DFT results

Cl in place of one Mo atom 2.1 Å below the Mo(110) surface was studied in rev-vdW-DF2 (remark: this method missed its lab check on pure metals), where its substitution energy (Cl taken from gaseous HCl minus ½ H2, Mo returned to solid Mo) equals 3.54 eV and its segregation energy (from the like site 4.4 Å deep, negative if this site is favored) equals 0.06 eV.
Within rev-vdW-DF2, the (112) slab of tetragonal MoSi$_{2}$ with one H atom substituted at the Mo site 5.0 Å below its Si-terminated surface (H sits at the side of the vacancy, whose formation is included) (remark: this method missed its lab check on pure metals) is found to have a substitution energy (H taken from gaseous ½ H2, Mo returned to solid Mo) of 3.85 eV.
Within rev-vdW-DF2, C in place of one Ti atom in the top plane of the Si/Ti-terminated C54-TiSi2(131) surface (indexed with a < b < c, C off-site after relaxation) (remark: this method missed its lab check on pure metals; metastable, as the impurity lies lower away from the site) is found to have a substitution energy (C taken from gaseous CH4 minus 2 H2, Ti returned to solid Ti) of 4.01 eV and a segregation energy (from the like site 4.6 Å deep, negative if this site is favored) of -2.17 eV.
Within BEEF-vdW on rescaled rev-vdW-DF2 geometries, O in place of one Si atom 3.3 Å below the Ni/Si-terminated NiSi(010) surface (axes b < a < c, O relaxes off the site) (remark: the same calculation in rev-vdW-DF2 missed its lab check on pure metals) is found to have a substitution energy (O taken from gaseous H2O minus H2, Si returned to solid Si) of 2.90 eV and a segregation energy (from the like site 5.0 Å deep, negative if this site is favored) of -0.10 eV.
Within BEEF-vdW on rescaled rev-vdW-DF2 geometries, As in place of one Rh atom 2.2 Å below the stepped Rh(211) surface (remark: the same calculation in rev-vdW-DF2 missed its lab check on pure metals) is found to have a substitution energy (As taken from gaseous AsH3 minus 3/2 H2, Rh returned to solid Rh) of -1.08 eV and a segregation energy (from the like site 4.5 Å deep, negative if this site is favored) of -0.34 eV.
Within BEEF-vdW on rescaled rev-vdW-DF2 geometries, Sb substituting for one Ru atom 3.9 Å beneath the stepped Ru(10$\bar{1}$5) surface (remark: the same calculation in rev-vdW-DF2 missed its lab check on pure metals) is found to have a substitution energy (Sb taken from gaseous SbH3 minus 3/2 H2, Ru returned to solid Ru) of -0.61 eV.